Simulation summary

formula & symmetry & functional & unscreened Drude plasma energy [eV] & smallest eigenvalue of the unscreened plasma frequency tensor [eV] & lowest plasmon frequency [eV] & negative of the ratio of the real to the imaginary part of the permittivity at 633 nm & total solar absorptance of an opaque surface [%] & light transmittance τ$_{v}$ of a 10 nm layer [%] \\
\hline
tetragonal Ni$_{6}$AlSi & No. 123 & r²SCAN & 4.52 & 3.74 & 19.44 & 0.48 & 36 & 26 \\